* vanadium aluminum carbide MAX phase: HISS density of electronic states g(E) within roughly 0.2 eV on either side of the Fermi level 0.393 states/eV per atom
* AgNiSn (P4/nmm): r2SCAN meta-GGA density of electronic states g(E) within roughly 0.2 eV on either side of the Fermi level 0.567 states/eV per atom, free-carrier plasma energy averaged over all directions 5.699 eV, ab-plane unscreened plasma frequency 6.158 eV, c-axis Drude plasma frequency 4.647 eV, (ρλ)_avg over directions 9.815 10⁻¹⁶ Ω m², basal-plane ρλ 8.582 10⁻¹⁶ Ω m²
* Ni2Nb (#71), using the NbPt2 cell parameters: LAK density of electronic states g(E) within roughly 0.2 eV on either side of the Fermi level 0.929 states/eV per atom, average band velocity magnitude at E_F 3.612 10⁵ m/s
* Ru3Ni2 (#166): rev-vdW-DF2 density of electronic states g(E) within roughly 0.2 eV on either side of the Fermi level 1.486 states/eV per atom